DFT results

- single Ru adatom on the Ni(111) surface: RPBE distance to the nearest Ni atom (at its lowest site) 2.35 Å, height above the clean surface's outermost atom (at its lowest site) 1.81 Å, Bader charge (at its lowest site) 0.05 e, magnitude of its Hirshfeld spin moment (at its lowest site) 2.44 μB, energy in the hcp hollow less that in the fcc hollow -0.027 eV